First-principles data

Formula; Space group; Theory; Result
U2IrC2 (uranium iridium carbide); #139; DFT-PBE; "highest magnetic moment on any atom 0.84 μ_B; magnetic polarization J 0.00 T; absolute DOS spin polarization at E_F 0.0 %; FM stabilisation energy against the most favourable competing order -4 meV per magnetic atom"
HfFe4Si2 (hafnium iron silicide); #136; DFT-PBE; total magnetic moment per atom 0.0 μB/atom
Gd-Pd compound Gd5Pd2; #15; DFT (r2SCAN); E_f -0.5 eV per atom
Zn3Al2Sb2Te3; #44; hybrid DFT (HSE06); calculated E_g 2.2 eV
V-Pt compound VPt; #123; DFT (r2SCAN); "density ρ 14.38 g/cm^3; energy relative to competing phases 41 meV per atom; cohesive energy (E_coh) 5.81 eV per atom; DOS at the Fermi level 0.64 per eV per atom"
Fe4I2Cl13; #2; r2SCAN+rVV10; E_f -1.0 eV per atom
Th2UPdPt6; I4/mmm; r2SCAN+rVV10; total magnetic moment per atom 0.0 μB/atom
CsVTeO6; #74; DFT (r2SCAN); "density ρ 5.36 g/cm^3; cohesive energy (E_coh) 4.60 eV per atom"
CsMnF4 (cesium manganese fluoride); #85; r2SCAN+rVV10; "G-modulus 22 GPa; elastic modulus 56 GPa"
CuRe3Te4Br2; P-1; hybrid DFT (HSE06); calculated E_g 1.2 eV
Li3TaO4; P4/mmm; DFT (r2SCAN); "density ρ 5.00 g/cm^3; energy relative to competing phases 232 meV per atom; cohesive energy (E_coh) 5.48 eV per atom"
YInTe2 (yttrium indium telluride); #166; r2SCAN+rVV10; mean atomic volume 33 A^3/atom
Lu2CuPS2; #12; DFT (r2SCAN); bulk modulus B_0 78 GPa
Y-Co-Ni compound Y12Co3Ni4; #146; DFT (r2SCAN); "highest magnetic moment on any atom 0.96 μ_B; magnetic polarization J 0.00 T; absolute DOS spin polarization at E_F 0.0 %; FM stabilisation energy against the most favourable competing order -15 meV per magnetic atom"
BaCaF4 (barium calcium fluoride); #141; DFT-PBE; calculated E_g 6.7 eV
K5Ag3O4; Fmm2; hybrid DFT (HSE06); calculated smallest direct band-gap energy E_g,dir 2.98 eV